Calculated properties

According to HSE06 hybrid DFT, Ge adatom on a freestanding 2H-MoS2 monolayer (remark: such sites, shapes and spins missed their lab check) has a height of the Ge atom above the sheet's outer atomic plane (charge +1) of 1.89 Å, a Bader charge of the Ge atom (charge +1) of 0.72 e, a net spin moment (charge 0) of 2 μB, a distance from the Ge atom to its nearest neighbour, S (charge 0) of 2.30 Å, a height of the Ge atom above the sheet's outer atomic plane (charge 0) of 2.30 Å and a Bader charge of the Ge atom (charge 0) of 0.32 e.
According to ωB97M-V//r2SCAN+rVV10 with a CCSD(T) cluster correction, the reaction C2H5* → H* + C2H4(g) (β-hydride elimination; the group's β H atom goes to the Si atom that bore the alkyl) at the two atoms of one dimer (Si-C2H5 and Si-H) on otherwise hydrogen-covered silicon (001)-(2×1) surface (2.36 nm² surface cell) (remark: not checked against measurements) has an activation barrier of 3.83 eV and a reverse barrier (from the adsorbed products) of 2.42 eV.
According to HSE06 hybrid DFT, the (V_Mg–H_i) defect complex in cubic magnesia in Fm-3m, no. 225 (ground-state configuration in each charge state) (remark: not checked against measurements) has a relaxation volume (charge -1, Fermi level at the valence band top) of 2.7 Å³, a relaxation volume (charge -1, Fermi level at the conduction band bottom) of -7.7 Å³, a slope of the formation energy with tensile biaxial strain in the (001) plane (charge -1, Fermi level at the valence band top, minimum over orientations) of -76 meV/%, a slope of the formation energy with tensile biaxial strain in the (001) plane (charge -1, Fermi level at the valence band top, maximum over orientations) of -18 meV/%, a slope of the formation energy with tensile strain under uniaxial stress along [110] (charge -1, Fermi level at the valence band top, minimum over orientations) of -36 meV/% and a slope of the formation energy with tensile strain under uniaxial stress along [110] (charge -1, Fermi level at the valence band top, maximum over orientations) of -9 meV/%.
According to HISS, oxygen vacancy near the Al2O3/GaN(0001) interface (1.1 Å into the amorphous Al2O3 from interface 2, the N face, (000-1), of GaN against Al2O3, total charge +1, reaction: H in the O vacancy → the vacancy + H on a nearby anion) (remark: one path at one site in one model; not checked against measurements) has a forward barrier of 2.41 eV, a reverse barrier of 1.09 eV and a reaction energy (final less initial state) of 1.32 eV.
According to scalar-relativistic ωB97M-V, the As + La system (two neutral atoms in free space) (head-on impact, CM-frame energies, lowest electronic state obtained) (remark: not checked against measurements) has a distance of closest approach (at 1000 eV) of 0.675 Å and a distance of closest approach (at 3000 eV) of 0.4762 Å.
According to HSE06 on r2SCAN geometries, a Ga atom (bonded to 4 O; 3.65 Å from the defect) at an O vacancy holding one H (charge +1; as H on metal; the missing O was bonded to 1 In, 1 Ga and 2 Zn; nearest metals Ga at 1.9 Å, In at 2.2 Å, Zn at 2.3 Å, Zn at 2.5 Å and Zn at 3.6 Å) in a-InGaZnO4 cooled at a rate of 270 × 10¹² K/s (remark: such values missed their lab check; a learned potential made the glass; includes a lasting rearrangement of the glass) has a quadrupole coupling C_Q of ⁷¹Ga of -16.9 MHz.
At the rev-vdW-DF2 level, cyclo[CH(SiI2)CHCHCHCH] adsorbate on the Si-terminated (110) surface of Mo3Si shows a Si-C bond length within the adsorbate of 1.92 Å and a longest C-C bond length within the adsorbate of 1.55 Å.
According to r2SCAN+rVV10//rev-vdW-DF2, the reaction SiN(C(CH3)(NCH3))(CH3)* → Me-amd* + Si* on Ru/Si-terminated CsCl-type RuSi(110) (Me-amd: N,N'-dimethylacetamidinate) (remark: the same calculation in rev-vdW-DF2 missed its lab check; the barrier may be far too high, as the path may not begin at the reactant's lowest pose) has an activation barrier from the adsorbed reactant of 0.46 eV.
According to RPBE on rescaled r2SCAN geometries, a free-standing (111) slab, 0.31 nm thick, of cubic cobalt disilicide in Fm-3m, no. 225 (3-atomic-layer slab, Si-terminated on both sides, unrelaxed spacing of 0.77 Å to the subsurface Co layer) (remark: not checked against measurements) has an excess energy over the bulk crystal (0 K) of 0.643 eV/atom and an excess energy per nominal surface area (0 K) of 1.23 J/m².
At the r2SCAN meta-GGA level, a Si dangling bond (backed by two Si and one Ge) with P in place of the Si near the interface of HfO2/SiO2 on Si0.75Ge0.25(001) strained to Si (0.5 Å into the Si0.75Ge0.25 from interface 1, the upper (001) face of Si0.75Ge0.25 against SiO2) (remark: one site in one model; not checked against measurements) shows a passivation reaction energy (negative if exothermic) exchanging atoms with black P and Si (Fermi level at mid-gap of Si0.75Ge0.25) of -1.21 eV.
According to B2GP-PLYP-D3(BJ)//ωB97X-D3(BJ), the CCl2 + F⁺ + 2e⁻ channel in the electron ionization of gas-phase CFCl2 (remark: not checked against measurements) has a thermochemical threshold energy at 0 K of 21.56 eV.
At the r2SCAN meta-GGA level, monoclinic P21/c-phase HfO2 containing Si on 6.25% of the cation sites, with the dopants filling one cation plane and then the adjacent one, normal to the polar phase's c axis (Hf30Si2O64 supercell, cell shape and volume relaxed to zero stress) (remark: not checked against measurements) shows a mean optical permittivity of 4.46.
At the transition-state theory on HSE06-D3(BJ)//r2SCAN+rVV10 level, the reaction O-H* + HfCp2Me2 → O-Hf(C5H5)2Me* + CH4 (HfCp2Me2 = bis(cyclopentadienyl)dimethylhafnium) on amorphous Al2O3 with 7.2 OH per nm² (1.11 nm² cell, gas at 10 Pa) (remark: r2SCAN+rVV10 missed its lab check on sticking probabilities; includes a surface proton's move; one patch of a glass that a learned potential made; the slab has a lower form) shows a Arrhenius activation energy of the reaction from the adsorbed state (250 °C) of 0.22 eV and a log10 of the rate constant of the reaction from the adsorbed state in s⁻¹ (250 °C) of 10.9.
According to rev-vdW-DF2//r2SCAN+rVV10, the etch step (*O)3Si(NH2) + HF(g) → (*O)3SiF + NH3(g) (HF replacing NH2) on α-cristobalite SiO2(101) at a single-silanol coverage of 4.9 groups/nm² (1.63 nm² surface cell) (remark: not checked against measurements) has an adsorption energy before reaction (negative if bound) of -0.81 eV, a reaction energy (from the separated reactants to the separated products) of -0.62 eV, a reaction energy (from the separated reactants to the adsorbed products, before desorption) of -0.96 eV and a desorption energy of the gaseous product of 0.34 eV.
According to r2SCAN-D4//PBE0-D3(BJ), the gas-phase reaction ZrCl3(NiPr2) → ZrCl3(NHiPr) + propene (remark: not checked against measurements) has an activation enthalpy at 298 K (one step) of 248.7 kJ/mol.
At the r2SCAN+rVV10 level, vacancy-compensated Y-doped Pca2₁ Hf0.5Zr0.5O2, Y on 6.25% of cation sites and vacancies on 1.56% of O sites ((001) film, +2% biaxial strain, Hf15Zr15Y2O63 SQS cell, single domain, axis 1 = long axis, axis 3 ∥ P (fluorite reference)) (remark: not checked against measurements) shows an elastic constant C44 of 82 GPa, an elastic constant C55 of 65 GPa and an elastic constant C66 of 97 GPa.
At the HSE06 on r2SCAN geometries level, an O atom (bonded to 2 In and 1 Ga; 3.64 Å from the defect) at an O vacancy holding two H (charge +2; as one H on metal and a hydroxyl; the missing O was bonded to 3 In and 1 Zn; nearest metals In at 2.0 Å, Zn at 2.1 Å, In at 2.3 Å, In at 2.7 Å and Ga at 3.1 Å) in non-crystalline In–Ga–Zn oxide with [In]:[Ga]:[Zn] = 4:2:3 (remark: such values missed their lab check; a learned potential made the glass) shows a quadrupole coupling C_Q of ¹⁷O of 4.24 MHz.
According to binary-encounter-Bethe (BEB) theory on Hartree-Fock orbitals with an ωB97M-V threshold, gaseous Ir(OH)2 (name: dihydroxoiridium) (remark: not checked against measurements; Hartree-Fock's electronic state may differ from DFT's; a ground state's spin is unsure; spin-contaminated) has an electron-impact ionization rate coefficient (Maxwellian electrons, kT = 2 eV) of 2.1e-16 m³/s, an electron-impact ionization rate coefficient (Maxwellian electrons, kT = 3 eV) of 1.7e-15 m³/s, an electron-impact ionization rate coefficient (Maxwellian electrons, kT = 5 eV) of 1.1e-14 m³/s and an electron-impact ionization rate coefficient (Maxwellian electrons, kT = 10 eV) of 5.8e-14 m³/s.
According to harmonic transition-state theory on r2SCAN+rVV10//rev-vdW-DF2, the decomposition of surface-bound MoBr4 to surface-bound MoBr3 and Br on Mo(110) with 5.3 coadsorbed I atoms per nm² (surface cell area 1.12 nm²) (remark: the same calculation in rev-vdW-DF2 missed its lab check on clean surfaces' barriers; the barrier may be too high, as the path starts above the reactants' lowest state; the layer rearranges into a higher form than its reference, and a lower one may exist; the barrier may be too low, as DFT didn't follow the whole path) has a log10 of the reaction probability per collision from the gas (300 °C, if the layer doesn't block it) of 0.0.
At the ωB97M-V//ωB97X-D3(BJ) level, the gas-phase ion-pair formation e⁻ + GeCl3(dmp) → GeCl2(dmp)⁺ + Cl⁻ + e⁻ (dmp: 3-dimethylaminopropyl) (remark: not checked against measurements) shows a thermochemical threshold energy at 0 K of 5.52 eV.
At the scalar-relativistic r2SCAN level, the Li + Ar system (two neutral atoms in free space) (lowest-lying state found, unrestricted orbitals) shows a net number of unpaired spins (0.05 Å apart) of 3, a net number of unpaired spins (0.07 Å apart) of 3, a net number of unpaired spins (0.1 Å apart) of 3, a net number of unpaired spins (0.125 Å apart) of 3, a net number of unpaired spins (0.15 Å apart) of 1 and a net number of unpaired spins (0.2 Å apart) of 1.
At the HISS + transition-state theory with a kT/h prefactor level, a near-interface O vacancy in a-Al2O3/β-Ga2O3(-201) (5.0 Å into the amorphous Al2O3 from interface 1, total charge +1, reaction: H in the O vacancy → the vacancy + H on a nearby anion) (remark: one path at one site in one model; not checked against measurements) shows a log10 of the zero-point-corrected reverse rate per second (at 125 °C) of 5.6 and a log10 of the zero-point-corrected reverse rate per second (at 400 °C) of 8.8.
At the ωB97M-V//ωB97X-D3(BJ) level, gaseous Si(CH2tBu)F3 (name: trifluoro(neopentyl)silane) (remark: the ion is at best metastable) shows a Si 3p share of the extra electron's orbital in the relaxed anion of 40 %, a Si 3s share of the extra electron's orbital in the relaxed anion of 24 %, a F 2p share of the extra electron's orbital in the relaxed anion of 17 %, a share of the extra electron's orbital in the relaxed anion that lies outside the free atoms' occupied shells of 10 % and a root-mean-square radius of the extra electron's orbital in the relaxed anion of 1.9 Å.
According to rev-vdW-DF2, C replacing one Se atom in isolated 1L pentagonal PdSe2 (remark: not checked against measurements) has a formation energy when neutral (from graphite and solid Se) of 3.07 eV.